crystal, space group, system, functional, density of states N(E) averaged over approximately E_F ± 0.4 eV [states/eV per atom]
hexagonal Sc3Rh2In3, "P-62m, hexagonal", -, DFT-PBEsol, 0.624
trigonal Pt2In3, "P-3m1, trigonal", "Ni(In) (11-fold site), 1 in every 18 substituted", hybrid DFT (HSE06), 0.241
cubic Y3InO, "Pm-3m, cubic", -, WC, 0.617
triclinic Ga3BNAs3, "P1, triclinic", -, DFT-PBEsol, 0.125
Cr3Si-type Nb3Rh, -, -, TM, 0.902
monoclinic In5Te6, "C2/m, monoclinic", "V(Te)× (site 2 of 2), cell size N_atoms = 33", DFT-PBEsol, 0.299
orthorhombic VCu3Ru5, "Imm2, orthorhombic", -, DFT-PBEsol, 0.838
trigonal BaPtBiO6, "P312, trigonal", "Cu(i)×, cell size N_atoms = 27", DFT (LDA), 0.368
Hf3Ta2S3Se7, P3m1, "As substituting for S (site 2 of 3), 1 in 9", rVV10, 0.378
orthorhombic AuCu14Al, "Amm2, orthorhombic", -, hybrid DFT (HSE06), 0.230
Cu2HgSnS2Te2, Fmm2, "Ag substituting for Hg, 1 in 4", DFT-PBEsol, 0.279
trigonal Ti2TaAlC2, "P-3m1, trigonal", "N(C) (next to 3 Ta and 3 Ti), 1 in every 16 substituted", hybrid DFT (HSE06), 0.261